Relaxed structures from a DFT study of an O vacancy near the interface of monoclinic ZrO2(001) on amorphous SiO2

They can include metastable forms and reference structures, such as a clean host or a free molecule. Learned potentials proposed many of the starting structures, and made any amorphous part.

A periodic cell (O355Si78Zr100, charge +1, net moment 1 μB), relaxed in HSE06:
533
Lattice="11.6852 11.6515 0 -11.4247 11.6515 0 0 0 26.6745" pbc="T T T"
O 0.697 4.15 0.03
O -0.899 1.897 0.125
O 2.938 8.744 0.11
O -3.484 8.879 0.125
O 8.029 8.92 0.119
O -8.033 11.386 0.11
O 3.511 11.445 0.112
O -0.803 13.497 0.15
O 0.685 15.78 0.09
O 3.029 20.355 0.131
O 1.299 6.812 0.222
O 1.31 18.462 0.229
O -5.134 15.829 0.357
O 6.404 15.848 0.353
O -1.745 5.315 0.52
O 0.631 9.38 0.526
O -8.585 13.92 0.542
O 2.952 13.971 0.543
O -1.685 17.017 0.542
O 0.739 21.043 0.536
Zr -5.77 11.45 0.732
Zr 5.777 11.519 0.706
O -3.885 11.894 0.688
O 7.669 11.942 0.657
O -6.067 7.096 0.813
O 5.46 7.101 0.828
Zr -1.435 9.072 1.003
Zr 3.7 18.485 1.019
Zr -1.32 20.743 1.008
Zr 3.547 6.881 1.062
Zr 0.847 2.248 1.27
Zr -3.675 4.512 1.272
Zr 0.955 13.912 1.273
Zr -3.544 16.162 1.305
Zr -2.2 12.436 1.45
Zr 9.358 12.454 1.43
Zr 4.942 14.885 1.427
Zr -6.592 14.877 1.452
Zr 0.181 5.641 1.602
Zr -9.099 10.175 1.593
Zr 2.462 10.211 1.577
Zr 0.287 17.296 1.62
O 3.69 4.937 1.737
Zr -4.649 8.027 1.697
Zr 6.885 8.058 1.696
O -10.18 11.978 1.815
O 1.365 11.98 1.815
O 8.557 14.362 1.847
O 3.834 16.588 1.808
O -5.587 9.791 1.94
O 5.945 9.823 1.916
O -3.011 14.348 1.865
O -0.77 7.41 2.04
O -0.68 19.077 2.043
O -1.328 10.778 2.435
O 10.223 10.793 2.431
O -5.888 13.124 2.425
O 5.659 13.129 2.389
O -3.715 6.211 2.475
O -3.616 17.875 2.492
O 0.937 3.827 2.556
O 3.34 8.44 2.588
O -8.221 8.45 2.613
O 1.06 15.476 2.582
O -2.816 8.718 2.748
O 8.711 8.738 2.745
O -0.601 1.76 2.774
O 1.781 6.33 2.817
O -7.609 11.048 2.803
O 3.925 11.054 2.816
O -0.48 13.408 2.786
O 1.886 17.978 2.83
O -5.042 15.688 2.875
O 6.527 15.69 2.867
O -1.105 5.166 3.242
O 1.293 9.829 3.296
O -3.195 12.212 3.334
O 8.353 12.222 3.307
O -7.835 14.54 3.256
O 3.713 14.531 3.262
O -1.006 16.818 3.25
O 1.411 21.478 3.302
O -5.59 7.635 3.526
O 5.956 7.659 3.526
Zr 2.671 4.656 3.741
Zr -11.18 11.662 3.703
Zr 0.374 11.662 3.706
Zr 7.363 13.967 3.74
Zr 2.804 16.31 3.745
Zr -1.946 7.027 3.751
Zr -6.641 9.424 3.794
Zr 4.916 9.444 3.791
Zr -4.192 13.957 3.753
Zr -1.83 18.692 3.752
Zr -2.79 10.384 4.132
Zr 8.762 10.402 4.124
Zr -7.395 12.718 4.06
Zr 4.151 12.729 4.059
Zr -0.59 3.392 4.188
Zr -5.162 5.735 4.208
Zr 1.805 8.018 4.167
Zr -0.46 15.046 4.195
Zr -5.034 17.401 4.207
Zr 1.939 19.66 4.169
O -9.443 12.444 4.445
O -2.596 3.06 4.55
O 4.383 5.434 4.5
O -4.81 10.101 4.509
O 6.741 10.115 4.502
O 2.106 12.443 4.451
O 4.52 17.072 4.524
O -0.203 7.608 4.606
O -2.47 14.713 4.556
O -0.08 19.262 4.606
O 1.326 3.68 5.124
O -3.259 5.988 5.144
O -0.913 10.655 5.077
O 10.638 10.663 5.073
O -5.509 12.987 5.079
O 6.043 12.997 5.063
O 1.452 15.33 5.14
O -3.138 17.646 5.148
O -7.871 8.328 5.198
O 3.678 8.338 5.184
O -0.275 1.482 5.381
O 2.117 6.123 5.442
O -2.484 8.445 5.414
O -7.102 10.808 5.384
O 4.456 10.812 5.391
O -0.15 13.132 5.385
O -4.734 15.459 5.435
O 6.828 15.457 5.434
O 2.249 17.777 5.446
O -2.359 20.105 5.414
O 1.388 9.057 5.947
O 8.364 11.42 5.949
O -7.789 13.731 5.932
O 3.764 13.73 5.935
O 1.519 20.708 5.948
O -0.959 4.435 5.984
O -3.189 11.401 5.961
O -0.833 16.089 5.989
O -5.533 6.651 6.088
O 6.014 6.662 6.082
Zr 1.627 1.748 6.336
Zr -5.196 11.047 6.347
Zr 6.359 11.053 6.347
Zr 1.753 13.402 6.338
Zr -2.986 4.088 6.401
Zr 3.977 6.41 6.423
Zr -0.593 8.685 6.397
Zr -2.859 15.741 6.399
Zr 4.11 18.059 6.427
Zr -0.463 20.335 6.396
Zr -1.433 12.076 6.747
Zr 10.124 12.078 6.745
Zr 0.791 5.109 6.823
Zr -3.781 7.409 6.827
Zr -8.408 9.738 6.784
Zr 3.147 9.741 6.782
Zr -6.056 14.428 6.756
Zr 5.498 14.43 6.753
Zr 0.92 16.761 6.825
Zr -3.652 19.065 6.827
O -4.758 9.197 7.149
O -9.373 11.544 7.084
O 2.181 11.544 7.084
O 4.424 4.58 7.185
O 6.804 9.208 7.152
O -2.358 13.915 7.187
O 9.205 13.918 7.19
O 4.556 16.229 7.191
O -0.124 6.913 7.281
O 0.003 18.566 7.283
O 1.661 3.394 7.747
O -0.591 10.371 7.675
O -5.175 12.719 7.697
O 6.38 12.722 7.691
O -0.462 22.025 7.673
O -2.917 5.713 7.807
O -7.523 8.033 7.805
O 4.033 8.034 7.797
O 1.789 15.045 7.751
O -2.792 17.369 7.8
O 0.126 1.292 8.002
O -6.707 10.599 7.975
O 4.85 10.599 7.979
O 0.256 12.942 8
O -4.324 15.302 8.04
O 7.233 15.3 8.041
O 2.489 5.96 8.077
O -2.101 8.253 8.082
O 2.618 17.611 8.078
O -1.974 19.906 8.089
O 2.024 9.38 8.536
O 9.011 11.736 8.549
O 2.151 21.033 8.538
O -2.537 11.738 8.553
O -7.116 14.109 8.578
O 4.437 14.108 8.573
O -0.317 4.745 8.658
O -4.836 7.094 8.725
O 6.716 7.095 8.721
O -0.187 16.398 8.657
Zr -10.449 11.208 8.933
Zr 1.109 11.208 8.931
Zr 3.354 4.249 9.025
Zr -5.832 8.881 8.994
Zr 5.725 8.884 8.996
Zr -3.441 13.542 8.956
Zr 8.117 13.547 8.958
Zr 3.482 15.898 9.023
Zr -1.234 6.57 9.127
Zr -1.108 18.219 9.13
Zr -6.689 12.261 9.324
Zr 4.866 12.265 9.322
Zr 0.159 2.927 9.421
Zr -2.104 9.925 9.392
Zr 9.444 9.928 9.393
Zr 0.284 14.578 9.418
Zr -4.396 5.258 9.478
Zr 2.511 7.626 9.489
Zr -4.263 16.908 9.469
Zr 2.637 19.278 9.492
O -8.695 11.905 9.713
O 2.862 11.904 9.711
O -4.097 9.609 9.777
O 7.458 9.6 9.795
O -1.835 2.442 9.942
O -1.709 14.089 9.938
O -6.276 16.588 9.916
O 5.275 16.583 9.914
O 0.538 7.165 9.964
O 0.662 18.819 9.966
O -0.227 10.232 10.232
O -0.104 21.882 10.234
O -4.8 12.511 10.295
O 6.755 12.518 10.293
O 2.148 14.867 10.347
O 2.024 3.215 10.35
O -2.538 5.425 10.446
O -7.118 7.811 10.432
O 4.441 7.813 10.425
O -2.408 17.051 10.415
O 0.479 0.995 10.613
O -6.364 10.306 10.563
O 5.196 10.312 10.569
O 0.609 12.648 10.608
O -4.025 14.966 10.579
O 7.538 14.972 10.58
O 2.866 5.641 10.675
O 2.993 17.292 10.672
O -1.773 7.97 10.784
O -1.65 19.604 10.808
O 2.118 8.925 11.138
O -7.079 13.284 11.112
O 4.475 13.293 11.105
O 2.244 20.574 11.142
O -2.525 11.05 11.18
O 9.025 11.056 11.18
O -0.222 3.914 11.301
O -0.1 15.564 11.294
O -4.809 6.191 11.574
Zr -9.088 12.868 11.589
Zr 2.465 12.873 11.583
Zr -2.149 15.313 11.64
O -4.669 17.853 11.596
Zr -2.271 3.663 11.651
Zr 4.751 5.976 11.676
Zr -4.439 10.55 11.659
Zr 7.112 10.556 11.67
Zr 4.872 17.624 11.675
Zr 0.105 8.327 11.758
Zr -5.257 13.878 11.832
Zr 6.296 13.886 11.83
Zr 0.227 19.975 11.766
Zr -7.692 9.545 11.935
Zr 3.863 9.555 11.933
Zr -0.731 11.641 11.882
Zr 10.82 11.641 11.886
Zr 1.563 4.638 12.077
Zr 1.686 16.286 12.068
O -3.962 8.845 12.426
O -8.526 11.23 12.381
O 3.029 11.238 12.378
Zr -3.093 7.104 12.459
O 7.59 8.863 12.465
O -6.396 15.53 12.54
O 5.157 15.54 12.539
Zr -2.972 18.774 12.512
O 1.465 6.943 12.604
O 1.586 18.583 12.598
O -0.48 9.923 12.729
O -0.366 21.573 12.733
O 2.562 2.922 12.914
O -4.19 12.349 12.931
O 7.363 12.353 12.93
O -1.746 13.307 12.885
O 9.808 13.309 12.89
O 2.688 14.575 12.9
O -7.564 7.787 13.048
O 4.007 7.795 13.04
O -6.071 10.62 13.129
O 5.469 10.627 13.145
O -3.761 14.751 13.091
O 7.791 14.755 13.09
O -2.017 16.658 13.129
O -2.126 4.982 13.155
O -1.005 7.129 13.248
O -10.765 12.263 13.234
O 0.789 12.276 13.229
O 3.303 5.465 13.307
O 3.421 17.105 13.306
O -0.876 18.788 13.282
Si 2.723 6.954 13.615
O 4.915 13.278 13.646
Si -7.399 14.78 13.597
Si 4.147 14.787 13.588
Si 2.838 18.592 13.619
O 0.469 4.844 13.685
O -6.649 13.263 13.664
Si -3.148 13.377 13.704
Si 8.403 13.382 13.707
O 0.585 16.486 13.671
Si -0.887 5.638 13.991
Si -0.77 17.277 13.981
O 1.575 9.887 14.305
Si -6.395 11.71 14.279
Si 5.15 11.733 14.282
O 1.681 21.506 14.312
O -3.458 7.005 14.431
Si -10.77 11.319 14.534
Si 0.779 11.335 14.53
O -3.314 18.678 14.498
O 2.299 7.469 15.093
O -0.728 11.042 15.109
O 10.839 11.046 15.133
O -7.646 11.145 15.089
O 3.887 11.227 15.11
O 4.066 15.239 15.091
O -7.449 15.267 15.093
O 2.395 19.09 15.097
O -3.247 13.349 15.328
O 8.303 13.362 15.331
O -5.307 11.901 15.445
O 6.247 11.915 15.44
O -1.043 5.445 15.594
Si 1.627 8.865 15.575
O -0.954 17.023 15.571
Si 1.727 20.485 15.586
O -2.494 9.103 15.7
O 9.03 9.154 15.735
O -9.95 11.974 15.79
O 1.565 11.996 15.804
Si -3.302 7.692 15.868
Si -3.117 19.353 15.939
O 0.097 8.722 16.052
Si -1.114 9.813 16.105
O 0.198 20.358 16.078
Si -0.991 21.478 16.132
Si -8.655 11.157 16.331
Si -4.546 13.03 16.295
Si 6.996 13.051 16.292
Si 2.876 11.209 16.351
O -4.753 7.954 16.509
O -5.449 14.371 16.549
O 6.094 14.393 16.531
Si -6.839 15.224 16.572
Si 4.702 15.246 16.561
O 6.888 7.846 16.681
O -9.058 9.617 16.692
O 2.508 9.655 16.693
O 4.841 16.809 16.928
O 4.748 5.12 16.998
O -2.565 6.82 17.045
Si -1.275 5.86 17.136
Si -1.059 17.474 17.112
O -2.257 18.548 17.077
O -7.98 14.548 17.486
O 3.582 14.591 17.51
O -1.223 10.403 17.59
O 10.343 10.413 17.618
O -8.028 11.901 17.607
O 3.468 11.95 17.643
O 0.334 18.143 17.588
O 0.009 6.673 17.686
O 4.573 7.73 17.675
O -4.209 12.389 17.739
O 7.319 12.406 17.738
O -6.954 7.721 17.763
Si -5.455 8.362 17.89
Si 6.053 8.369 17.938
Si 4.103 6.209 18.009
O -5.245 9.954 18.021
O 6.3 9.957 17.987
O 2.507 6.12 18.097
Si 4.325 17.827 18.082
O -1.33 16.302 18.241
O -1.448 4.659 18.255
Si -8.393 13.279 18.377
Si 3.15 13.341 18.417
O 2.755 17.694 18.37
O 1.465 1.616 18.73
Si 1.114 6.469 18.829
Si -4.49 11.164 18.787
Si 7.031 11.174 18.774
O 1.582 13.388 18.777
Si 1.277 18.053 18.889
Si -1.433 10.702 19.147
Si 10.089 10.704 19.17
O -4.863 7.731 19.274
O 6.43 7.82 19.443
O -3.037 10.785 19.421
O 8.481 10.789 19.412
O 5.138 17.353 19.391
O 4.709 5.814 19.46
O -0.662 12.072 19.514
O 10.864 12.066 19.549
Si -0.76 4.396 19.731
O 1.278 7.807 19.705
O -7.469 13.364 19.686
O 4.088 13.405 19.714
Si -0.72 16.052 19.747
O 1.306 19.448 19.681
O 0.615 5.261 19.783
Si 0.357 1.453 19.904
O 5.966 11.527 19.936
Si 0.464 13.148 19.927
O 0.642 16.924 19.864
O -0.383 2.869 20.045
O -0.738 9.526 20.028
O -5.533 11.549 19.964
O -0.35 14.529 20.107
O -0.672 21.174 20.066
Si -5.365 6.475 20.156
Si 5.894 6.538 20.255
O -4.125 5.485 20.385
O -9.787 10.185 20.505
O 1.815 10.221 20.517
O -4.297 17.189 20.473
Si 0.707 9.028 20.572
Si 0.777 20.656 20.581
Si -6.64 12.444 20.709
Si 4.936 12.484 20.724
O -1.797 16.518 20.879
O -1.715 4.837 20.964
O -10.262 12.627 21.25
O 1.27 12.651 21.265
Si -3.175 5.014 21.598
O -6.006 6.882 21.599
Si -9.375 11.302 21.617
Si 2.191 11.349 21.634
O -7.771 11.614 21.55
O 3.791 11.68 21.585
O -5.739 13.449 21.594
O 5.924 13.437 21.559
Si -3.217 16.72 21.578
O 5.212 6.848 21.739
O 0.565 8.582 22.13
O 5.407 15.924 22.108
O 0.65 20.219 22.141
O -3.817 15.318 22.194
O 7.911 15.253 22.192
O -6.385 15.876 22.292
Si 6.399 14.69 22.437
Si -5.271 14.671 22.486
O -3.172 6.195 22.733
Si 5.247 17.425 22.697
O -3.185 17.893 22.721
Si 5.018 5.723 22.865
O -9.811 10.681 23.07
O 1.741 10.712 23.079
O 3.756 17.553 23.248
Si 0.78 9.439 23.486
Si 0.896 21.075 23.491
O -5.445 5.914 23.967
O -5.345 14.126 24.009
O 6.223 14.145 23.961
Si -4.026 6.648 24.05
O -0.645 9.914 24.052
O -5.386 17.589 24.065
Si -3.951 18.361 24.081
O -0.516 21.597 24.055
O -4.27 8.219 24.323
O 7.203 8.271 24.319
O 1.862 4.763 24.355
O -1.175 12.36 24.443
O 10.382 12.394 24.44
O -0.054 2.997 24.478
O -0.07 14.661 24.52
O 1.884 16.352 24.454
O -3.147 10.491 24.585
O 8.409 10.509 24.575
O 1.392 8.505 24.66
O -7.832 13.083 24.706
O 3.704 13.121 24.679
Si 3.393 16.855 24.671
O 1.488 20.15 24.677
Si 3.332 5.123 24.848
O -0.636 5.53 24.815
O -0.585 17.192 24.842
Si -1.622 10.864 24.898
Si 9.93 10.895 24.895
Si 4.986 14.111 24.98
O 4.335 15.58 25.031
Si 0.46 4.396 25.108
Si -6.543 14.022 25.058
O -7.197 15.514 25.205
Si 0.498 16.042 25.155
Si -0.297 1.637 25.289
O -3.227 6.055 25.335
Si -0.205 13.281 25.306
O -3.148 17.762 25.34
Si -4.138 9.465 25.37
Si 7.39 9.521 25.369
O 3.576 6.376 25.712
O -10.245 12.685 25.744
Si -1.695 6.232 25.828
O -5.472 10.244 25.814
O 6.06 10.312 25.786
O 1.299 12.743 25.753
Si -1.613 17.923 25.849
O 3.597 17.879 25.849
O -1.249 7.737 26.097
Si -8.624 12.709 26.084
Si 2.934 12.773 26.066
O -1.179 19.436 26.09
Si 1.443 8.31 26.262
Si 1.529 19.945 26.277
O 5.415 13.522 26.446
O -1.471 10.839 26.514
O 10.074 10.877 26.514
O -6.097 13.459 26.5
